At the PBEsol level, tetragonal Ru2NiAl2 in I4mm shows a density of states within about 0.2 eV of the Fermi level of 1.093 states/eV per atom, a shear modulus (Hill average) of 99.23 GPa, a Young's modulus (Hill average) of 258.4 GPa, an elastic constant C11 of 300.1 GPa, an elastic constant C12 of 170.9 GPa and an elastic constant C13 of 178.8 GPa.

According to r²SCAN, a C_S[0] center in rhombohedral Hf4C3S in R-3m (32-atom simulation cell) has a density of states within about 0.4 eV of the Fermi level of 0.210 states/eV per atom.